First-principles data

AlInSi2S6 (space group Cm), -1.2% uniaxial strain along [100] by r2SCAN+D3(BJ) → distance from indium to the furthest atom in its first coordination sphere 2.836 angstrom, mean transverse normal strain 0.401 %
RhIn2 (space group Cmc21) by r²SCAN → distance from indium to the furthest atom in its first coordination sphere 2.722 angstrom
GaInAs2 (space group Cm), biaxially strained by +1.5% in the (001) plane by r²SCAN → distance from indium to the furthest atom in its first coordination sphere 2.652 angstrom, out-of-plane strain ε⊥ for the (001) orientation -1.157 %
Au3In (space group Pmmn), +0.75% biaxial strain in the (001) plane by r²SCAN → distance from indium to the furthest atom in its first coordination sphere 3.033 angstrom, out-of-plane strain ε⊥ for the (001) orientation -1.032 %
GaIn3AsPSb2 (space group Cm), biaxially strained by -1% in the (001) plane by r²SCAN → distance from indium to the furthest atom in its first coordination sphere 2.826 angstrom, out-of-plane strain ε⊥ for the (001) orientation 0.838 %
Ga5InTe3Se3 (space group Cm), -2% [010] uniaxial strain by r2SCAN+D3(BJ) → distance from indium to the furthest atom in its first coordination sphere 2.811 angstrom, mean transverse normal strain 0.541 %
In3GaP3As (space group Cm), +1.2% biaxial strain in the (001) plane by HSE → distance from indium to the furthest atom in its first coordination sphere 2.635 angstrom, out-of-plane strain ε⊥ for the (001) orientation -0.985 %
YInO3 (space group Pnma), at 3 GPa by r²SCAN → distance from indium to the furthest atom in its first coordination sphere 2.190 angstrom, dilatation ΔV/V -1.791 %
In5P2As3 (space group Cm), at 1.5 GPa by HSE → distance from indium to the furthest atom in its first coordination sphere 2.626 angstrom, dilatation ΔV/V -2.260 %
AlInSc2N4 (space group P2/m), +3.6% [100] uniaxial strain by r²SCAN → distance from indium to the furthest atom in its first coordination sphere 2.332 angstrom, mean transverse normal strain -0.779 %
Al2InScN4 (space group P2/m), biaxially strained by +1% in the (001) plane by r²SCAN → distance from indium to the furthest atom in its first coordination sphere 2.278 angstrom, out-of-plane strain ε⊥ for the (001) orientation -0.347 %
InB3Sb2As2 (space group Amm2), biaxially strained by -3% in the (001) plane by r²SCAN → distance from indium to the furthest atom in its first coordination sphere 2.642 angstrom, out-of-plane strain ε⊥ for the (001) orientation 2.065 %
In2TlCsI4 (space group P2/m), -1% [010] uniaxial strain by r²SCAN → distance from indium to the furthest atom in its first coordination sphere 3.599 angstrom, mean transverse normal strain 0.399 %
Ga3InP4 (space group Pm), at 1.5 GPa by HSE → distance from indium to the furthest atom in its first coordination sphere 2.520 angstrom, dilatation ΔV/V -1.757 %
InScY2N4 (space group Pmmm), at 10 GPa by r²SCAN → distance from indium to the furthest atom in its first coordination sphere 2.406 angstrom, dilatation ΔV/V -4.930 %
Pd4AuIn (space group C2/m), at 6 GPa by r²SCAN → distance from indium to the furthest atom in its first coordination sphere 2.847 angstrom, dilatation ΔV/V -3.316 %
InPd2F8 (space group C2/m), -0.5% [010] uniaxial strain by r²SCAN → distance from indium to the furthest atom in its first coordination sphere 2.085 angstrom, mean transverse normal strain 0.178 %
calcium ferrite-type In2SrO4, biaxially strained by -3% in the (010) plane by r²SCAN → distance from indium to the furthest atom in its first coordination sphere 2.256 angstrom, out-of-plane strain ε⊥ for the (010) orientation 2.208 %
Ga2InN3 (space group Imm2), biaxially strained by -1% in the (100) plane by GGA-PBEsol → distance from indium to the furthest atom in its first coordination sphere 2.141 angstrom, out-of-plane strain ε⊥ for the (100) orientation 0.671 %
Ga2InAsSb2 (space group Imm2), +4.5% uniaxial strain along [001] by r²SCAN → distance from indium to the furthest atom in its first coordination sphere 2.816 angstrom, mean transverse normal strain -1.318 %
In2Tl3Cl2Br3 (space group Cm), biaxially strained by +2.4% in the (001) plane by HSE → distance from indium to the furthest atom in its first coordination sphere 3.408 angstrom, out-of-plane strain ε⊥ for the (001) orientation -2.521 %
In3SbTe2 (space group Immm), at 2 GPa by r²SCAN → distance from indium to the furthest atom in its first coordination sphere 3.098 angstrom, dilatation ΔV/V -3.610 %
In2BiSbTe6 (space group Pm), biaxially strained by -3% in the (001) plane by r2SCAN+D3(BJ) → distance from indium to the furthest atom in its first coordination sphere 3.096 angstrom, out-of-plane strain ε⊥ for the (001) orientation 3.038 %
In5GaP4Sb2 (space group C222), +0.5% uniaxial strain along [010] by HSE → distance from indium to the furthest atom in its first coordination sphere 2.772 angstrom, mean transverse normal strain -0.171 %
In2Si2O7 (space group C2/m), -2.4% uniaxial strain along [010] by r²SCAN → distance from indium to the furthest atom in its first coordination sphere 2.254 angstrom, mean transverse normal strain 0.750 %
InPt2Zn (space group Pmm2) by r²SCAN → distance from indium to the furthest atom in its first coordination sphere 3.072 angstrom
InCu2 (space group Cmcm), biaxially strained by +1.5% in the (001) plane by r²SCAN → distance from indium to the furthest atom in its first coordination sphere 3.412 angstrom, out-of-plane strain ε⊥ for the (001) orientation -1.348 %
InAuTe2 (space group P1), biaxially strained by +0.8% in the (001) plane by r²SCAN → distance from indium to the furthest atom in its first coordination sphere 2.957 angstrom, out-of-plane strain ε⊥ for the (001) orientation -0.630 %
In5P4Sb (space group Imm2), biaxially strained by -3.6% in the (100) plane by r²SCAN → distance from indium to the furthest atom in its first coordination sphere 2.745 angstrom, out-of-plane strain ε⊥ for the (100) orientation 2.787 %
InGa2AlAs4 (space group Pmm2), +1.6% biaxial strain in the (100) plane by HSE → distance from indium to the furthest atom in its first coordination sphere 2.635 angstrom, out-of-plane strain ε⊥ for the (100) orientation -0.849 %
Al3InP3As (space group Pmm2), biaxially strained by +0.75% in the (001) plane by r²SCAN → distance from indium to the furthest atom in its first coordination sphere 2.538 angstrom, out-of-plane strain ε⊥ for the (001) orientation -0.764 %
In3Se2S2 (space group C2/m), -3% biaxial strain in the (001) plane by r²SCAN → distance from indium to the furthest atom in its first coordination sphere 2.833 angstrom, out-of-plane strain ε⊥ for the (001) orientation 2.276 %